DFT results

Ga3 Ti1 in Pm-3m, cubic, (111)-oriented surface, 6.8-Å-thick slab by r2SCAN+SOC (remark: doubtful: it includes the strain energy of another functional's geometry) => surface energy σ 0.68 J/m2
hexagonal-diamond Ge, (0001)-oriented surface, 16.7 Å film with H-terminated surfaces by PET-OMAD-S (machine-learned potential) => surface energy γ relative to the bulk crystal and gas-phase H2 0.270 J/m2
LuNi2B2C in I4/mmm, neutral C vacancy, 30-atom cell by DFT-PBE => density of electronic states g(E) within roughly 0.4 eV on either side of the Fermi level 0.396 states/eV per atom
C1 V1 W1 in Pmn2_1, orthorhombic by PET-OMat-S (machine-learned potential) => mean atomic volume 11.8 Å3/atom
Cd1 Mg1 in P3m1, trigonal, neutral Cd-site vacancy (VCd) (site 3 of 3), Mg-rich environment, 24 atoms per supercell by MACE-MPA-0 (machine-learned potential) => E_f 0.51 eV
S1 Ta1 Te3 W1, freestanding sheet by DFT (LDA) (remark: doubtful: it includes the strain energy of another functional's geometry) => alloy formation energy referenced to the corresponding TaWS4 and TaWTe4 sheets 23.35 meV atom⁻¹
WC-type VN in P-6m2, (11-20) surface, 4.1 Å film by DFT-PBEsol => electron work function 4.06 eV [expt.: VN (Fm-3m): work function 2.75 eV (thermionic emission)]
Hf1 O4 Ti1 in C2/m, monoclinic by DFT-r2SCAN => lattice parameter a 12.63 Å, length of lattice vector b 3.851 Å, lattice constant c 6.761 Å, density 6.123 g/cm^3, average distance from each atom to its closest neighbor 1.903 Å, cell angle beta (conventional cell) 106.7 deg [expt.: Hf1 O4 Ti1 (Pbcn): density 7.21 g/cm³]
Cd2 S1 Se1 in P-4m2, tetragonal by PET-OMat-S+D3(BJ) (machine-learned potential) => alloy formation enthalpy from the F-43m parent compounds CdS and CdSe 5.119 meV atom⁻¹
Cl1 Fe1 I3 Mg1, freestanding sheet by DFT-PBEsol => electron work function 4.95 eV
S4 Ta1 W1 in Pmma, orthorhombic by PBE+D3(BJ) => bulk modulus B0 61 GPa
As2 Be1 Sn1 in R3m, rhombohedral by PET-MAD-S 1.6 (machine-learned potential) (remark: without LO-TO splitting) => top zone-centre optical mode 457 cm-1